Calculations on the F_O defect in Ni3O4 [I41/amd, tetragonal] (1 of 16 replaced) with PBEsol (remark: doubtful) yield a lattice constant a of 5.702 Å, a lattice constant c of 8.071 Å, a mean distance from the doped site to its 4 nearest neighbours of 2.095 Å and a change in volume per atom of 1.391 %.

With PBEsol, we obtain for Mg3TeO6 [R-3, rhombohedral] a lattice constant a of 8.618 Å and a lattice constant c of 10.37 Å. When it is measured, a = 8.597, c = 10.316 Å (rhombohedral Mg3TeO6 type, X-ray diffraction).

With PBEsol, we obtain for a two-dimensional structure of FeSe (remark: doubtful) a lattice constant a of 3.618 Å and a height between the outermost atoms of 2.766 Å.

With PBE, we obtain for TaWTiC3 [I4mm, tetragonal] a lattice constant a of 3.108 Å and a lattice constant c of 13.22 Å.